RhRu5 (Amm2), ruthenium-99 Mössbauer spectra / r2SCAN / average Mössbauer isomer shift (IS) referenced to ruthenium metal 0.02 mm/s